* hexagonal GaMnO3 in P63/mmc, #194: PBEsol+SOC D(E) averaged from about 0.2 eV below to about 0.2 eV above E_F 0.253 states/eV per atom, largest single-site spin moment (m_max) 3.760 μ_B, magnitude of the largest atomic orbital magnetic moment 0.016 μ_B